DFT results

r2SCAN+rVV10 predicts that Br7 Ir1 Te7 in P-1, No. 2 has a per-atom electron population of the occupied Ir(5d) states of 8.1, a DOS-weighted average of E − E_VBM over occupied Ir 5d states of -2.59 eV, a per-atom electron population of the occupied Te(5s) states of 1.9, a DOS-weighted average of E − E_VBM over occupied Te 5s states of -11.11 eV, a per-atom electron population of the occupied Te(5p) states of 3.7 and a DOS-weighted average of E − E_VBM over occupied Te 5p states of -3.32 eV.

r2SCAN+U gives Na1 Np1 O3 in Cc, No. 9 a per-atom electron population of the occupied Np(6d) states of 1.6, a DOS-weighted average of E − E_VBM over occupied Np 6d states of -3.91 eV, a per-atom electron population of the occupied Np(5f) states of 3.6, a DOS-weighted average of E − E_VBM over occupied Np 5f states of -1.57 eV, a per-atom electron population of the occupied O(2p) states of 4.7 and a DOS-weighted average of E − E_VBM over occupied O 2p states of -2.95 eV.

DFT-r2SCAN predicts that Mg3 O8 Ta2 in Cmce, No. 64 has a per-atom electron population of the occupied Ta(5d) states of 2.5, a DOS-weighted average of E − E_VBM over occupied Ta 5d states of -3.11 eV, a per-atom electron population of the occupied O(2p) states of 5.1 and a DOS-weighted average of E − E_VBM over occupied O 2p states of -2.03 eV.

DFT-r2SCAN gives MnPd8Al2 in C2/m a per-atom electron population of the occupied Mn(3d) states of 5.4, a barycentre of the filled part of the Mn 3d band referenced to the Fermi energy of -3.15 eV, a per-atom electron population of the occupied Pd(4d) states of 9.4, a barycentre of the filled part of the Pd 4d band referenced to the Fermi energy of -2.90 eV, a per-atom electron population of the occupied Al(3p) states of 2.0 and a barycentre of the filled part of the Al 3p band referenced to the Fermi energy of -4.01 eV.

DFT-r2SCAN gives Ag3Ga6Al in P-3m1 a per-atom electron population of the occupied Al(3p) states of 1.9 and a barycentre of the filled part of the Al 3p band referenced to the Fermi energy of -5.06 eV.

r2SCAN+rVV10 gives La1 Sr4 Te8 Y3 in R-3m, No. 166 a per-atom electron population of the occupied La(5d) states of 2.3, a per-atom electron population of the occupied La(4f) states of 0.2, a barycentre of the filled part of the La 4f band referenced to the Fermi energy of -2.54 eV, a per-atom electron population of the occupied Y(4d) states of 2.1, a per-atom electron population of the occupied Te(5s) states of 1.7 and a barycentre of the filled part of the Te 5s band referenced to the Fermi energy of -12.45 eV.

DFT-r2SCAN gives Ba2Mg4InSn3 in P-4m2 a per-atom electron population of the occupied Ba(5p) states of 6.0, a barycentre of the filled part of the Ba 5p band referenced to the Fermi energy of -13.86 eV, a per-atom electron population of the occupied In(5s) states of 1.6, a barycentre of the filled part of the In 5s band referenced to the Fermi energy of -5.08 eV, a per-atom electron population of the occupied In(5p) states of 2.8 and a barycentre of the filled part of the In 5p band referenced to the Fermi energy of -1.91 eV.

DFT-r2SCAN predicts that Ga4 Ir1 Ru2 Sr1 in R-3m, No. 166 has a per-atom electron population of the occupied Ru(4d) states of 7.5, a barycentre of the filled part of the Ru 4d band referenced to the Fermi energy of -1.95 eV, a per-atom electron population of the occupied Ir(5d) states of 8.1, a barycentre of the filled part of the Ir 5d band referenced to the Fermi energy of -3.09 eV, a per-atom electron population of the occupied Ga(4s) states of 1.1 and a barycentre of the filled part of the Ga 4s band referenced to the Fermi energy of -6.84 eV.

DFT-r2SCAN gives Ca1 Sc6 Se8 in Fm-3m, No. 225 a per-atom electron population of the occupied Sc(3d) states of 1.9, a barycentre of the filled part of the Sc 3d band referenced to the Fermi energy of -3.48 eV, a per-atom electron population of the occupied Se(4p) states of 4.8 and a barycentre of the filled part of the Se 4p band referenced to the Fermi energy of -4.51 eV.

DFT-r2SCAN predicts that Ag2 Se2 Sr1 in R-3m, No. 166 has a per-atom electron population of the occupied Ag(4d) states of 9.9, a DOS-weighted average of E − E_VBM over occupied Ag 4d states of -3.79 eV, a per-atom electron population of the occupied Se(4p) states of 5.1 and a DOS-weighted average of E − E_VBM over occupied Se 4p states of -2.40 eV.

DFT-r2SCAN predicts that Ni6GaGe in P4/mmm has a per-atom electron population of the occupied Ni(3d) states of 8.8, a barycentre of the filled part of the Ni 3d band referenced to the Fermi energy of -2.03 eV, a per-atom electron population of the occupied Ga(4s) states of 1.3, a barycentre of the filled part of the Ga 4s band referenced to the Fermi energy of -7.43 eV, a per-atom electron population of the occupied Ga(4p) states of 2.5 and a barycentre of the filled part of the Ga 4p band referenced to the Fermi energy of -4.37 eV.

r2SCAN+rVV10 gives Ba2 In1 Ir1 N1 in P4/mmm, No. 123 a per-atom electron population of the occupied Ba(5p) states of 5.9, a barycentre of the filled part of the Ba 5p band referenced to the Fermi energy of -13.64 eV, a per-atom electron population of the occupied Ir(5d) states of 7.7, a barycentre of the filled part of the Ir 5d band referenced to the Fermi energy of -2.72 eV, a per-atom electron population of the occupied In(5s) states of 1.7 and a barycentre of the filled part of the In 5s band referenced to the Fermi energy of -5.21 eV.

DFT-r2SCAN gives O6 Sr2 Ta1 Yb1 in P2_1/c, No. 14 a per-atom electron population of the occupied Yb(5d) states of 1.3, a DOS-weighted average of E − E_VBM over occupied Yb 5d states of -2.95 eV, a per-atom electron population of the occupied Yb(4f) states of 13, a DOS-weighted average of E − E_VBM over occupied Yb 4f states of -1.21 eV, a per-atom electron population of the occupied Ta(5d) states of 2.3 and a DOS-weighted average of E − E_VBM over occupied Ta 5d states of -3.85 eV.

DFT-r2SCAN gives F6 Ga1 Rb1 Sn1 in P3, No. 143 a per-atom electron population of the occupied Rb(4p) states of 6.0, a DOS-weighted average of E − E_VBM over occupied Rb 4p states of -8.16 eV, a per-atom electron population of the occupied Ga(4s) states of 0.4, a DOS-weighted average of E − E_VBM over occupied Ga 4s states of -6.42 eV, a per-atom electron population of the occupied Ga(4p) states of 0.6 and a DOS-weighted average of E − E_VBM over occupied Ga 4p states of -4.66 eV.

r2SCAN+rVV10 predicts that Ba1 Br6 Cs2 In2 in C2/m, No. 12 has a per-atom electron population of the occupied In(5p) states of 1.1, a per-atom electron population of the occupied Br(4p) states of 5.6 and a DOS-weighted average of E − E_VBM over occupied Br 4p states of -2.19 eV.

DFT-r2SCAN predicts that Ge1 P1 Sr4 in P4/mmm, No. 123 has a per-atom electron population of the occupied Ge(4s) states of 1.7, a barycentre of the filled part of the Ge 4s band referenced to the Fermi energy of -7.88 eV, a per-atom electron population of the occupied Ge(4p) states of 4.4, a barycentre of the filled part of the Ge 4p band referenced to the Fermi energy of -1.55 eV, a per-atom electron population of the occupied P(3p) states of 4.9 and a barycentre of the filled part of the P 3p band referenced to the Fermi energy of -2.83 eV.